Relaxed structures from a DFT study of these cases:
- an O vacancy with added H near the interface of monoclinic HfO2(001) on amorphous SiO2
- an O vacancy near the interface of monoclinic HfO2(001) on amorphous SiO2

They can include metastable forms and reference structures, such as a clean host or a free molecule. Learned potentials proposed many of the starting structures, and made any amorphous part.

A periodic cell (Hf50O178Si39), relaxed in r2SCAN:
267
Lattice="11.4649 0 0 0.1224 11.5557 0 0 0 26.6217" pbc="T T T"
O 0.601 4.082 0.025
O 10.428 1.888 0.118
O 2.861 8.679 0.086
O 7.946 8.814 0.086
O 1.174 6.774 0.229
O 3.452 11.404 0.165
O 6.167 4.48 0.342
O 9.736 5.362 0.451
O 0.586 9.358 0.543
O 7.405 0.298 0.647
O 5.391 7.108 0.716
Hf 5.634 11.393 0.742
Hf 3.502 6.805 0.952
Hf 10 9.033 0.989
Hf 0.741 2.225 1.183
Hf 8.009 4.449 1.225
Hf 9.102 0.764 1.408
Hf 4.83 3.227 1.534
Hf 2.411 10.123 1.548
Hf 0.161 5.585 1.568
Hf 6.826 7.954 1.645
O 3.66 4.894 1.747
O 1.189 0.325 1.788
O 8.354 2.654 1.918
O 5.902 9.727 1.915
O 10.643 7.353 2.004
O 5.495 1.434 2.44
O 7.76 6.168 2.425
O 10.136 10.68 2.41
O 0.922 3.771 2.52
O 3.288 8.361 2.567
O 8.618 8.66 2.726
O 10.817 1.732 2.754
O 6.319 3.982 2.825
O 1.706 6.261 2.813
O 3.896 10.959 2.781
O 3.512 2.815 3.175
O 10.273 5.067 3.153
O 8.136 0.52 3.308
O 1.26 9.741 3.288
O 5.884 7.547 3.473
Hf 0.219 0.002 3.664
Hf 7.177 2.263 3.736
Hf 2.618 4.606 3.699
Hf 9.496 6.96 3.695
Hf 4.857 9.331 3.747
Hf 3.987 1.03 4.052
Hf 10.871 3.34 4.145
Hf 1.782 7.936 4.127
Hf 8.676 10.274 4.112
Hf 6.334 5.676 4.16
O 1.953 0.767 4.421
O 8.884 3.001 4.548
O 4.338 5.338 4.475
O 6.665 9.992 4.486
O 11.238 7.522 4.562
O 5.876 1.29 5.076
O 1.317 3.621 5.086
O 8.229 5.908 5.102
O 10.558 10.536 5.055
O 3.659 8.229 5.157
O 11.165 1.459 5.347
O 6.623 3.759 5.396
O 2.08 6.056 5.41
O 8.962 8.363 5.375
O 4.382 10.71 5.353
O 3.604 2.062 5.894
O 10.512 4.397 5.939
O 1.373 8.954 5.923
O 8.29 11.283 5.945
O 5.968 6.579 6.037
Hf 1.604 1.719 6.292
Hf 10.861 8.599 6.345
Hf 6.29 10.94 6.314
Hf 8.499 4.039 6.361
Hf 3.941 6.335 6.377
Hf 9.917 0.399 6.72
Hf 5.335 2.732 6.732
Hf 3.12 9.632 6.748
Hf 0.785 5.051 6.787
Hf 7.71 7.326 6.79
O 2.158 11.431 7.047
O 6.729 9.099 7.112
O 8.996 2.227 7.154
O 4.39 4.522 7.152
O 11.335 6.844 7.243
O 10.894 10.256 7.648
O 6.225 1.029 7.679
O 1.662 3.34 7.707
O 8.589 5.638 7.773
O 4.018 7.934 7.766
O 4.793 10.498 7.939
O 0.116 1.271 7.957
O 7.03 3.607 8.008
O 2.457 5.899 8.043
O 9.362 8.175 8.033
O 8.842 0.065 8.531
O 4.279 2.407 8.542
O 2.019 9.278 8.509
O 11.156 4.686 8.62
O 6.672 7.008 8.685
Hf 7.926 1.854 8.921
Hf 1.101 11.094 8.884
Hf 3.332 4.192 8.982
Hf 5.678 8.785 8.951
Hf 10.242 6.498 9.076
Hf 4.716 0.577 9.297
Hf 0.169 2.876 9.379
Hf 7.11 5.186 9.449
Hf 9.392 9.81 9.363
Hf 2.506 7.536 9.459
O 2.719 0.227 9.677
O 7.403 9.515 9.73
O 9.65 2.415 9.888
O 5.104 4.865 9.872
O 0.541 7.08 9.926
O 11.273 10.107 10.208
O 6.603 0.818 10.267
O 2.033 3.155 10.304
O 8.976 5.364 10.414
O 4.44 7.711 10.397
O 0.471 0.972 10.55
O 5.147 10.21 10.52
O 7.345 3.272 10.55
O 2.839 5.582 10.643
O 9.7 7.904 10.726
O 4.328 1.601 11.079
O 2.122 8.826 11.11
O 8.978 10.937 11.142
O 11.264 3.852 11.267
Hf 2.322 1.188 11.537
O 6.723 6.093 11.525
Hf 9.226 3.606 11.609
Hf 4.716 5.897 11.642
Hf 7.071 10.439 11.611
Hf 0.126 8.237 11.713
Hf 6.142 2.173 11.809
Hf 10.76 11.52 11.838
Hf 3.865 9.448 11.909
Hf 1.564 4.573 12.042
Hf 8.424 7.006 12.378
O 7.538 8.736 12.372
O 3.04 11.126 12.364
O 5.016 3.83 12.501
O 1.473 6.863 12.575
O 11.01 9.819 12.714
O 9.649 1.638 12.811
O 7.222 0.646 12.891
O 2.545 2.869 12.85
O 4.017 7.697 13.015
O 0.709 0.645 13.146
O 7.616 3.053 13.065
O 9.37 4.913 13.111
O 5.472 10.481 13.094
O 10.494 7.054 13.169
O 3.295 5.377 13.282
O 4.779 1.565 13.618
Si 4.002 3.072 13.552
Si 2.722 6.87 13.601
Si 8.258 1.684 13.664
O 0.492 4.767 13.67
Si 10.604 5.574 13.951
Si 5.037 0.015 14.253
O 1.604 9.809 14.267
O 8.079 6.91 14.354
Si 0.844 11.28 14.467
O 3.883 3.494 15.061
O 2.294 7.388 15.077
O 3.937 10.982 15.091
O 10.796 11.031 15.05
O 8.207 1.655 15.287
O 6.141 0.224 15.401
Si 1.594 8.782 15.538
O 8.941 9.126 15.514
O 10.433 5.41 15.555
O 1.542 0.405 15.71
Si 8.216 7.673 15.751
O 11.501 8.63 15.923
Si 10.335 9.775 15.984
Si 6.889 1.368 16.247
Si 2.908 11.098 16.316
O 5.999 2.726 16.432
O 6.75 7.859 16.385
Si 4.604 3.571 16.491
O 2.415 9.583 16.698
O 4.768 5.152 16.771
O 9.024 6.926 16.973
Si 10.253 5.887 17.088
O 3.53 2.959 17.518
O 10.21 10.317 17.485
O 3.436 0.303 17.571
O 0.135 6.62 17.61
O 7.199 0.765 17.714
O 4.565 7.7 17.652
Si 6.081 8.294 17.775
Si 4.182 6.14 17.923
O 6.321 9.88 17.886
O 2.599 5.989 18.102
O 10.007 4.711 18.22
Si 3.087 1.675 18.375
O 1.508 1.683 18.68
Si 7.03 11.065 18.73
Si 1.201 6.383 18.794
Si 10.065 10.573 19.059
O 6.667 7.638 19.154
O 4.937 5.646 19.262
O 10.744 0.363 19.435
O 8.471 10.672 19.381
O 3.984 1.727 19.697
Si 10.701 4.384 19.683
O 0.644 5.19 19.733
O 1.376 7.718 19.671
Si 0.385 1.465 19.833
O 10.77 9.369 19.888
O 5.944 11.37 19.885
O 11.016 2.832 19.951
Si 6.137 6.39 20.039
O 7.354 5.373 20.294
Si 0.745 8.933 20.504
O 1.828 10.15 20.463
Si 4.833 0.795 20.7
O 9.776 4.834 20.935
O 1.183 1.027 21.196
O 5.868 1.731 21.497
O 5.495 6.808 21.477
O 3.684 0.019 21.58
Si 8.304 5.001 21.551
Si 2.2 11.268 21.595
O 5.203 4.187 22.036
O 0.531 8.522 22.062
O 7.729 3.612 22.221
Si 6.229 2.99 22.424
Si 5.056 5.709 22.585
O 8.275 6.25 22.612
O 1.706 10.648 23.029
O 3.565 5.882 23.121
Si 0.728 9.383 23.418
O 5.981 2.398 23.919
O 6.042 5.848 23.863
Si 7.41 6.677 23.936
O 10.758 9.877 23.958
O 7.04 8.227 24.206
O 10.015 0.753 24.346
O 1.757 4.594 24.309
O 11.166 3.021 24.419
O 8.24 10.429 24.514
Si 3.226 5.195 24.556
O 1.313 8.45 24.601
O 3.48 1.491 24.721
O 10.832 5.578 24.723
Si 9.762 10.801 24.813
Si 4.77 2.468 24.97
O 4.201 3.967 24.969
Si 0.371 4.359 25.032
Si 11.017 1.641 25.204
O 8.265 6.213 25.218
Si 7.237 9.422 25.298
O 1.026 1.047 25.647
O 3.376 6.248 25.713
Si 9.785 6.307 25.705
O 5.918 10.207 25.771
O 10.259 7.804 25.988
Si 2.666 1.232 26.14
O 7.218 3.828 26.13
Si 1.349 8.26 26.198
O 9.938 10.791 26.437
O 5.18 1.988 26.502
